compound	system	theory	remark	result
Si0.5Ge0.5(100)-(2×1), with one H on each dimer atom, then modified (added O: 3.3 per nm²)	recoil ejection of SiO from the surface, kick along the outward normal to the group SiO as a whole with ligands that it shared with its neighbours, which has 3 Si-Ge and 1 O-Si bonds to the surface and whose Si lies 3.54 Å below the highest atom, 1.22 nm² cell at 0 K	r2SCAN	Bader's method divides the host's own bonds unreliably	net atomic charge from Bader analysis of the Si atom about to be kicked 1.21 e; average net atomic charge (Bader) per Ge atom bonded to it before the recoil is applied -0.19 e; average net atomic charge (Bader) per Si atom bonded to it before the recoil is applied 2.39 e
Si(111) surface capped with one H per outermost atom and then modified by adding HCl at an areal density of 3.5 nm⁻²	recoil ejection of SiH3 from the surface, T = 0 K, supercell area 1.15 nm², outward normal recoil of the whole SiH<sub>3</sub> species, with its Si atom 0.89 Å deeper than the topmost atom and 1 Si–Si bond to the surface	r2SCAN	Bader's method divides the host's own bonds unreliably	net atomic charge from Bader analysis of the Si atom about to be kicked 1.97 e; average net atomic charge (Bader) per Si atom bonded to it before the recoil is applied 0.51 e